crystal & space group & method & valence-band separation E$_{v1}$ − E$_{v2}$ [eV] \\
\hline
BaAg$_{2}$F$_{8}$ & I422, No. 97 & DFT-r2SCAN & 0.10 \\
CaTi$_{2}$O$_{5}$ & Cmcm, No. 63 & DFT-r2SCAN & 0.02 \\
BaHfSeS$_{2}$ & P4/mmm, No. 123 & r2SCAN+rVV10 & 0.01 \\
RuSeS & Fdd2, No. 43 & DFT-r2SCAN & 0.00 \\
TbAl3(BO3)4 & R32 & DFT-r2SCAN & 0.04 \\
C12H13ClN2O & Pmn21 & r2SCAN+rVV10 & 0.00 \\
CdZrWO6 & P42nm & DFT-r2SCAN & 0.19 \\
Li$_{3}$Al$_{3}$SiO$_{8}$ & R$\bar{3}$m, No. 166 & DFT-r2SCAN & 0.14 \\
SrLaAgSe$_{2}$S & Cmcm, No. 63 & r2SCAN+rVV10 & 0.00 \\
TlInO3 & R-3 & DFT-r2SCAN & 0.00 \\
Na2PtF6 & P42/mnm & DFT-r2SCAN & 0.00 \\
Al$_{4}$CON$_{2}$ & I$\bar{4}$2m, No. 121 & DFT-r2SCAN & 0.49 \\